| Formula | Space group | System | Method | Calculated E_gap [eV] | experiment |
|---|---|---|---|---|---|
| Mo2C | Pnnm | - | r2SCAN+SOC | 0.00 | Mo2C (hexagonal, L'3 type, P63/mmc): band gap 0 eV (a metal, no gap) |
| AgCl | R3m | - | DFT (PBEsol) | 1.04 | AgCl (Fm-3m): band gap 3.2 eV (298 K) |
| Y2CuAl3 | P63/mmc | - | DFT (PBEsol) | 0.00 | - |
| monoclinic SnTeS4 | P2/m, monoclinic | 2D sheet, 4-layer | HSE12s | 1.28 | - |
| monoclinic Sr2GeAs2 | P21/c, monoclinic | - | mBEEF | 0.79 | - |
| hexagonal SrNi2Mg3 | P6/mmm, hexagonal | - | AM05 | 0.00 | - |
| CaMg6Y2 | P6/mmm | (11-20) surface, 13.5 Å film | hybrid DFT (HSE06) | 0.00 | - |
| triclinic Na2Li4W3O12 | P-1, triclinic | - | PBE0 | 7.44 | - |
| tetragonal FeZn | P4/mmm, tetragonal | (101) face, 10.5 Å slab | HISS | 0.00 | - |
| monoclinic Zn2Hg2TeSe3 | Cm, monoclinic | - | hybrid DFT (HSE06) | 0.00 | - |
| MnFeNiGa | F-43m | - | HISS | 0.00 | - |
| trigonal TiNiAl2 | P3m1, trigonal | (11-20) face, 5.6 Å slab | DFT (r2SCAN) | 0.00 | - |
| orthorhombic Sc5As4Se | Immm, orthorhombic | (010) face, 8.1 Å slab | hybrid DFT (HSE06) | 0.00 | - |
| CaCoF4 | I41/a | (101) surface, 9.4 Å film | N12 | 0.85 | - |
| rhombohedral MgFe6Ge4 | R-3m, rhombohedral | (10-11) face, 12.6 Å slab | PBEsol+DMFT | 0.00 | - |
| monoclinic YPt2In | P21/m, monoclinic | (010) face, 8.7 Å slab | DFT (PBEsol) | 0.00 | - |